Computed values

Rb2ZnSiS4 (C2) was studied in HSE, where its V/N equals 28.9 A^3/atom.